Compound, Symmetry, Case, Method, Remark, DOS near E_F (about ±0.2 eV) [states/eV per atom]
Hf3FeIr2, P4/mmm, "+2.4% biaxial strain parallel to (001), zero out-of-plane strain", r²SCAN, doubtful, 0.633